First-principles data

## Ti:Hf0.5Zr0.5O2 in the non-polar Pbcn phase, 6.25% Ti on cation sites, lattice-matched to the polar phase's (001) plane under -2% biaxial strain, own minimum-energy orientation, cation disorder from a single Hf15Zr15Ti2O64 SQS
r2SCAN+rVV10 results
effective CN of O: 2.9
mean bond length at O sites: 2.072 angstrom

## polar orthorhombic (Pca21) Hf0.5Zr0.5O2 with Ga on 6.25% of the cation sites and compensating vacancies on 1.56% of the O sites, clamped to the polar phase's (111) plane at +2% biaxial strain, in its own lowest orientation, one quasi-random Hf15Zr15Ga2O63 cell
r2SCAN+rVV10 results
effective CN of O: 3.3
mean bond length at O sites: 2.128 angstrom

## polar orthorhombic (Pca21) ZrO2 with Sc on 3.12% of the cation sites and V on 3.12% of the cation sites, relaxed lattice parameters and positions (zero stress), one Zr30ScVO64 SQS, no configurational averaging
r2SCAN+rVV10 results
effective CN of O: 3.3
mean bond length at O sites: 2.125 angstrom

## tetragonal (P42/nmc) ZrO2 co-doped with Al on 6.25% and Ce on 3.12% of the cation sites, with compensating vacancies on 1.56% of the O sites, relaxed lattice parameters and positions (zero stress), one Zr29Al2CeO63 SQS, no configurational averaging
r2SCAN+rVV10 results
effective CN of O: 3.1
mean bond length at O sites: 2.116 angstrom